Computed values

We ran PBE0-D3(BJ)//ωB97X-D3(BJ) on the dissociative attachment of a free electron to LuI<sub>3</sub> (gas phase, products LuI<sub>2</sub>⁻ and I) (remark: not checked against measurements) and found that its thermochemical onset at 0 K is 1.95 eV.